Calculated properties

Crystal & Symmetry & Functional & Formation energy from the elements [eV/atom] \\
\hline
orthorhombic CdSbS2Cl & #62 & HSE06+D3 & -0.71 \\
tetragonal Ag2CdSnTe4 & #82 & r2SCAN+rVV10 & -0.23 \\